First-principles data

NaFe10Co12Bi2 (space group Pmma)
functional: r2SCAN meta-GGA
calculated density: 8.22 g cm⁻³
ΔE vs. competing phases: 47 meV/atom
cohesive energy (E_coh): 4.52 eV/atom
DOS at the Fermi level: 0.30 per eV per atom

Mg27Te17Se6S4 (space group F-43m)
functional: r²SCAN+rVV10
calculated density: 3.52 g cm⁻³
ΔE vs. competing phases: 52 meV/atom
cohesive energy (E_coh): 3.40 eV/atom

InTe3 (space group P4/nmm)
functional: r²SCAN+rVV10
calculated density: 6.62 g cm⁻³
ΔE vs. competing phases: 82 meV/atom
cohesive energy (E_coh): 2.73 eV/atom
DOS at the Fermi level: 0.26 per eV per atom

Cs3SiF7 (space group P4/mbm)
functional: r2SCAN meta-GGA
calculated density: 4.42 g cm⁻³
ΔE vs. competing phases: -6 meV/atom
cohesive energy (E_coh): 4.50 eV/atom